Computed values

Task: estimate the HSE result for a Cd<sub>Au</sub> center in CuAu<sub>2</sub> [I4/mmm, #139] (1 in every 18 substituted) (remark: doubtful: the cells may differ in a second way, such as a distortion that only some of them made, so their differences needn't come from the stated change).
Answer: D(E) averaged from about 0.4 eV below to about 0.4 eV above E<sub>F</sub> 0.230 states/eV per atom